Task: estimate the DFT-r2SCAN result for olivine-type Mg2SiS4 (Pnma).
Answer: D_calc 2.44 g/cm^3, signed distance to the hull of all other phases (positive above) -45 meV atom⁻¹ and atomisation energy per atom 4.16 eV atom⁻¹

Task: estimate the r2SCAN+rVV10 result for Al2Ca3As4 (C2/c).
Answer: D_calc 3.66 g/cm^3, signed distance to the hull of all other phases (positive above) -24 meV atom⁻¹ and atomisation energy per atom 4.08 eV atom⁻¹
Experiment gives it a density of 3.71 g/cm³ (X-ray density, X-ray diffraction).